Calculated properties

## intermediate in the aqueous oxidation of the Ga-As bond of Ga(OH)2(H2O)-AsH2 (a cluster model of GaAs) by H2O2, no further explicit waters, etchant at 1 mol/L, multistep oxidation; at this point: with the bond whole and a new group other than water on the metal
ωB97M-V/SMD//B3LYP-D4 results
WBI(Ga–As_leaving): 0.98
central Ga atomic charge (IAO): 1.05 e
IAO-derived partial atomic charge on the As being displaced: -0.11 e

## third transition state in the aqueous oxidation of the Ga-As bond of Ga(OH)2(H2O)-AsH2 (a cluster model of GaAs) by H2O2 with H3O⁺, 3 further explicit waters, etchant at 1 mol/L, its parts already together, multistep oxidation; at this point: Ga-As breaks
ωB97M-V/SMD//B3LYP-D4 results
WBI(Ga–As_leaving): 0.36
central Ga atomic charge (IAO): 1.28 e
IAO-derived partial atomic charge on the As being displaced: 0.71 e

## first reaction intermediate formed when H₃PO₄ breaks the Ga-As bond of Ga(OH)₂(H₂O)-AsH₂ (a model cluster for GaAs) in water, 1 further explicit water, etchant at 1 mol/L, a path on which the metal first binds the new group; at this point: with the bond whole and a new group other than water on the metal
ωB97M-V/SMD//B3LYP-D4 results
WBI(Ga–As_leaving): 1.02
central Ga atomic charge (IAO): 1.07 e
IAO-derived partial atomic charge on the As being displaced: -0.07 e

## second TS in the aqueous Ga-As bond-breaking reaction between H₂SO₄ and the Ga(OH)₂(H₂O)-AsH₂ cluster model of GaAs, 3 further explicit waters, etchant at 1 mol/L, its parts already together, a path on which the metal first binds the new group; at this point: Ga-O forms
ωB97M-V/SMD//B3LYP-D4 results
WBI(Ga–As_leaving): 0.68
central Ga atomic charge (IAO): 1.15 e
IAO-derived partial atomic charge on the As being displaced: 0.41 e
Wiberg bond order (WBO) of the forming gallium–oxygen bond: 0.12

## TS1 for Ga–As cleavage by HCl in the GaAs cluster model GaCl₂(H₂O)-AsH₂ in aqueous solution, 3 further explicit waters, etchant at 1 mol/L, its parts already together, a path on which the metal first binds the new group; at this point: Ga-Cl forms
ωB97M-V/SMD//B3LYP-D4 results
WBI(Ga–As_leaving): 0.97
central Ga atomic charge (IAO): 0.64 e
IAO-derived partial atomic charge on the As being displaced: -0.08 e
Wiberg bond order (WBO) of the forming gallium–chlorine bond: 0.40

## second intermediate in the aqueous oxidation of the Ga-As bond of GaCl2(H2O)-AsH2 (a cluster model of GaAs) by Br2, 3 further explicit waters, etchant at 1 mol/L, multistep oxidation; at this point: with the bond whole and no new group other than water on the metal after the oxidant has split
ωB97M-V/SMD//B3LYP-D4 results
WBI(Ga–As_leaving): 0.71
central Ga atomic charge (IAO): 0.85 e
IAO-derived partial atomic charge on the As being displaced: 0.90 e

## TS1 for Ga-As hydrolysis of GaCl₂(H₂O)-AsH₂ (GaAs cluster model) in water, 3 further explicit waters, in pure water, hydrolysis; at this point: H transfer
ωB97M-V/SMD//B3LYP-D4 results
WBI(Ga–As_leaving): 0.82
central Ga atomic charge (IAO): 0.82 e
IAO-derived partial atomic charge on the As being displaced: 0.18 e